Simulation summary

ordered Mg₀.₈₇₅Zn₀.₁₂₅O [Pmmm]; PBEsol+D3; calculated band gap 3.85 eV
Ti₄Zn [I4/mmm], +2.4% biaxial strain in the (100) plane, other dimensions held; r2SCAN+D3(BJ)-ATM; density of states within about 0.2 eV of the Fermi level 1.238 states/eV per atom; energy relative to the unstrained cell 15.49 meV/atom; mean in-plane stress, positive in tension 6.054 GPa
ordered BaSn₀.₅Ge₀.₅ [C2]; r²SCAN; volume 36.6 Å³ per atom
GaAl3N3Sb [P3m1]; LDA; volume 14.0 Å³ per atom